First-principles data

Si(100)-(2×1), with one NH2 and one H on each dimer, and every NH2 on the same side of the row, gain peak (mostly the Si-H stretch of SiH bonded to three Si; the higher in wavenumber of 2 such) in the infrared difference spectrum (after less before, reacting groups only, field normal to the surface, 20 cm-1 line width) of the step N-H* + MoO2Cl2 → N-MoO2Cl* + HCl, 1.2 nm² cell by r2SCAN+rVV10 (remark: the product may have lower forms) => harmonic frequency ω 2175 cm-1